First-principles data

Compound & Symmetry & System & Functional & Result & measured \\
\hline
HgV₂P₄O₁₄ & P1̄ & - & DFT (PBE) & largest local magnetic moment (spin contribution) 1.394 Bohr magnetons & - \\
ReMoS₄ & - & two-dimensional crystal & DFT (r2SCAN) & CBM effective mass 1.26 m_e & - \\
CoCu₂ & I4/mmm & - & WC & net magnetic moment μ 0.5 μB/atom & - \\
ordered ZnS₀.₈Se₀.₂ & R3m & -0.75% uniaxial strain along [11-20] & PBE+D3(BJ) & directionally averaged hole effective mass (harmonic mean) 0.413 m_e & - \\
goethite (HFeO₂) & Pnma & +1.5% uniaxial strain along [100] & DFT (PBE) & maximum first-shell bond length around iron 2.189 Å; avg. transverse strain εT -0.413 % & - \\
NaCl-type LiBr & - & - & GW (G0W0@PBE) & calculated minimum direct band gap 7.401 eV & band gap = 7.6 eV (NaCl structure) \\
α-NaAlO₂ & R3̄m & -2.4% biaxial strain in the (0001) plane & DFT (PBE) & lowest optical phonon frequency at Γ (imaginary shown as negative) 198.6 cm⁻¹; relative permittivity εr (electronic contribution, averaged over directions) 2.926; long-wavelength index of refraction (isotropic average) 1.710; birefringence Δn (ne − no) -0.047 & unstrained NaAlO2 (Pna21): refractive index = 1.566 (at 589 nm) \\
PdNi3Si4 & Pm & - & DFT (PBE) & density of states N(E) averaged over approximately EF ± 0.2 eV 0.314 states/eV per atom & - \\